When Mn impurity at the fcc Cu Σ9 (114)[1-10] symmetric tilt GB (substituting for Cu, 0.92 solute atoms per nm²) is calculated with PBEsol (remark: a lower structure may exist), the magnetic moment of the Mn impurity is 3.71 μ_B.